DFT results

| Formula | Space group | Method | Remark | Highest-frequency Γ mode without LO–TO splitting [cm-1] |
|---|---|---|---|---|
| BiBa2Sb2 | Immm, no. 71 | r2SCAN+rVV10 | has imaginary modes; without LO-TO splitting | 127 |